Q: What does DFT-r2SCAN give for PtScAs (P-62m, hexagonal)?
A: The average Sc Bader charge is 1.64 e, the average Pt Bader charge is -0.93 e and the average As Bader charge is -0.71 e.